First-principles data

CdZn2S3 (Cc), at 2 GPa by DFT-r2SCAN → average volume per atom 20.8 A^3/atom
K2PtCl6-type rubidium hexachlorotitanate by DFT (LDA) → ΔHf -2.23 eV atom⁻¹; vs experiment: formation enthalpy -1767 kJ/mol
InGaAsP (P-4m2), +1.5% uniaxial strain along [001], other dimensions held by DFT-r2SCAN (remark: without LO-TO splitting) → maximum zone-center phonon frequency (no LO-TO splitting) 343 cm^-1
WGe2 (I4/mmm) by PET-OMAD-S (machine-learned potential) (remark: without LO-TO splitting) → maximum zone-center phonon frequency (no LO-TO splitting) 260 cm^-1
TiLiNaF6 (No. 149) by r2SCAN+D3(BJ)-ATM (remark: doubtful) → hole effective mass (harmonic mean over directions) 2.539 m₀
Sc2Sr3O6 (No. 139) by PET-MAD-S 1.6+D3(BJ) (machine-learned potential) → elastic constant C44 52.19 GPa, Poisson's ratio (Voigt–Reuss–Hill average) 0.284, isotropic aggregate VP 6.361 km s⁻¹, transverse wave speed cT in a polycrystalline solid 3.496 km s⁻¹, Debye temperature ΘD from the average sound velocity 471.9 K
Ti2Hf2CN (No. 6) by DFT-r2SCAN → electron-phonon interaction constant lambda 0.379, electronic MFP λe (T = 300 K) 5.147 nm
tetragonal barium peroxide, ε_[001] = -0.75%, uniaxial by DFT-PBEsol → minimum optical phonon frequency ω_min at the Γ point (imaginary modes negative) 159.2 cm^-1, mean clamped-ion dielectric constant 3.689, orientationally averaged refractive index in the long-wavelength limit 1.921, optical anisotropy Δn (ne − no) 0.082; vs experiment: unstrained BaO2 (I4/mmm): refractive index 1.85 (at 589 nm, greatest principal value)